3C-SiC (F-43m), Pt on Si's site, charge +2, no free-carrier scattering, 1e20 defects/cm³, 300 K, relaxation-time approximation by PBEsol (partly with r2SCAN force constants) + T-matrix and Boltzmann transport (remark: the same calculation in r2SCAN missed its lab check on dopants that give free carriers; the defect's scattering is probably a little low; from a small supercell, whose images affect the defect strongly) → phonon frequency (below which 50% of the heat is carried) 6.1 THz, phonon mean free path (below which 50% of the heat is carried) 96 nm